Computed values

| compound | space group | case | theory | remark | E_form [eV] |
|---|---|---|---|---|---|
| MnTaTe2 | - | point defect V(Mn)× in a sheet, 32-atom supercell, referenced to the pure elements | GGA-PBEsol | - | 0.6 |
| Al3Ti | R-3m | point defect V(Al)× (next to 9 Al and 3 Ti), 36-site supercell, μ_Ti at the Ti-rich limit | PET-OMat-S (machine-learned potential) | - | 1.5 |
| Ca2Pt7GaSi3 | I-4m2 | neutral Pt vacancy (site 2 of 4), 26-atom cell, from the pure elements | r²SCAN+D3(BJ)-ATM+SOC | doubtful: it includes the strain energy of another functional's geometry | 2.6 |
| Hg2K2SO3Cl4 | P21/m | point defect V(O)× (2-fold site), 24-atom supercell, referenced to the pure elements | rev-vdW-DF2 | doubtful: it includes the strain energy of another functional's geometry | 2.4 |
| NiRh2MgN | P4/mmm | point defect V(Mg)×, 30-atom supercell, referenced to the pure elements | r²SCAN+rVV10 | - | 2.6 |
| C3Se2Cl4 | P21/m | point defect V(C)× (next to 2 C), 36-atom supercell, referenced to the pure elements | HSE06+D3(BJ) | doubtful: it includes the strain energy of another functional's geometry | 2.2 |
| Ca2MnSnSe4 | P2/m | neutral O interstitial, 32-atom cell, from the pure elements | GGA-PBEsol | - | -1.2 |
| Al3Ga3NAs5 | Pm | point defect N(Ga)× (site 1 of 3), 24-atom supercell, referenced to the pure elements | PET-OMAD-S (machine-learned potential) | - | 3.3 |